{"compound": "bare Ru(0001) slab", "system": "reaction [C2H5O]* + Hf(MeCp)2Me(OMe) → Me* + [C2H5O]Hf(MeCp)2(OMe) (Hf(MeCp)2Me(OMe) = methoxo(methyl)bis(methylcyclopentadienyl)hafnium) at a full inhibitor layer of ethanol (bound by EtOH → C2H5O* + ½ H2; 5.7 per nm²), less one molecule per cell,, 1.57 nm² of surface per supercell", "method": "r2SCAN+rVV10", "remark": "not checked against measurements", "reaction energy (from the separated reactants to the adsorbed products) [eV]": -0.58}
{"compound": "splitting of chemisorbed Mo(CH3NCH2) into a molybdenum adatom and adsorbed CH3NCH2 on Mo(321)", "method": "RPBE//rev-vdW-DF2", "remark": "this method puts whole depositions too far uphill", "reaction energy (each species adsorbed separately) [eV]": 0.12}